Computed values

At the PBEsol on HSE06 geometries level, the (Mg_Al–Mg_Al) defect complex in α-Al₂O₃ (R3̄c) (charge 0, spin 1, about Ci symmetry, nucleus: O with 4 Al at 1.87 to 2.04 Å, 2.51 Å from the atom with the most spin, mean of 2 alike) (remark: the sign means little, as η is near 1) shows an electric quadrupole interaction constant eQV_zz/h of O-17 of -1.00 MHz.
At the r²SCAN on HSE06 geometries level, the (Li_Mg–V_O) defect complex in MgO (Fm3̄m) (charge 0, spin 1/2, about C4v symmetry, nucleus: O with 6 Mg at 2.09 to 2.11 Å, 4.66 Å from the atom with the most spin, mean of 4 alike) shows an electric quadrupole interaction constant eQV_zz/h of O-17 of -0.05 MHz and a spin-up minus spin-down electron count in the atom's Voronoi cell of 0.001 electrons.
According to r²SCAN on HSE06 geometries, F on O's site next to Ti on Hf's site in HfZrO4 (Pc) (polar orthorhombic phase, Hf and Zr in alternate (001) planes, charge 0, spin 1/2, on the O site with 2 Hf and 1 Zr at a mean 2.11 Å, about C1 symmetry, nucleus: O with 1 Ti at 2.08 Å, 2 Zr at 2.12 to 2.24 Å and 1 Hf at 2.22 Å, 2.08 Å from the atom with the most spin) has an electric quadrupole interaction constant eQV_zz/h of O-17 of -1.25 MHz and a spin-up minus spin-down electron count in the atom's Voronoi cell of 0.002 electrons.
According to r²SCAN on HSE06 geometries, the (C_O–Ta_Hf) defect complex in baddeleyite-type HfO₂ (charge 0, spin 1/2, on the O site with 4 Hf at a mean 2.20 Å, about C1 symmetry, nucleus: O with 3 Hf at 2.13 to 2.29 Å and 1 Ta at 2.26 Å, 2.62 Å from the atom with the most spin) (remark: this charge is never the stable one) has an electric quadrupole interaction constant eQV_zz/h of O-17 of -1.51 MHz and a spin-up minus spin-down electron count in the atom's Voronoi cell of 0.031 electrons.